Calculations on Ti₅B₂Se [I4/mcm] with r²SCAN yield an electronic DOS in a window of about ±0.4 eV centered on the Fermi energy of 0.996 states/eV per atom.